Formula, Symmetry, System, Theory, Result
indium gallium aluminum phosphide In3Ga2AlP6, P3m1, +1.2% biaxial strain parallel to (0001), GFN1-xTB (tight binding), volume 24 Å³ per atom
In3P2As, P3m1, -, GLLB-SC, computed band gap 1.0 eV
indium copper gallium oxide InCuGa2O4, P-6m2, -, MACE-MPA-0+D3(BJ) (machine-learned potential), lowest optical phonon at the zone centre (negative if imaginary) 49.58 cm⁻¹
ordered Ga0.5Al0.5N, Cm, -2% biaxial strain parallel to (010), CHGNet 0.3.0 (machine-learned potential), volume 11 Å³ per atom